Simulation summary

Ti2C (dititanium carbide) (space group P-3m1, No. 164) by SevenNet-0 (machine-learned potential) → E_form -0.7 eV per atom
Ti5Sn2 (space group C2/m, No. 12), point defect V_Sn⁰, cell size N_atoms = 28 by HSEsol → density of states N(E) averaged over approximately E_F ± 0.4 eV 0.701 states/eV per atom